{"compound": "HfZr5N8", "space_group": "R-3m", "system": "(01-12) surface", "method": "DFT (r2SCAN)", "remark": "may be polar", "specific surface energy [J m⁻²]": 2.2}
{"compound": "Al₃SiP₂ON₇", "space_group": "Pm", "system": "(10-1) facet", "method": "DFT (r2SCAN)", "remark": "may be polar", "specific surface energy [J m⁻²]": 1.9}